Q: What does r2SCAN on HSE06 geometries give for the (Zn_Ga + Mg_Ga) complex in gallium(III) phosphide (GaP) (charge -1, spin 1/2, about Cs symmetry, nucleus: P with 3 Ga at 2.33 to 2.35 Å and 1 Mg at 2.48 Å, 4.05 Å from the atom with the most spin) (remark: probably depends on the cell's size; the isotropic part lacks core polarization)?
A: The ³¹P isotropic hyperfine interaction a_iso is 32.1 MHz and the ³¹P dipolar HFC A_dip (A∥ = A_iso + 2A_dip) is 19.1 MHz.

Q: What does r2SCAN on HSE06 geometries give for S on P's site next to a vacancy of In in zinc-blende InP (F-43m) (charge 0, spin 1, about Cs symmetry, nucleus: P with 4 In at 2.56 Å, 4.05 Å from the atom with the most spin, mean of 2 alike) (remark: the ground state is unsure; the isotropic part lacks core polarization)?
A: The ³¹P isotropic hyperfine interaction a_iso is 17.9 MHz and the ³¹P dipolar HFC A_dip (A∥ = A_iso + 2A_dip) is 8.57 MHz.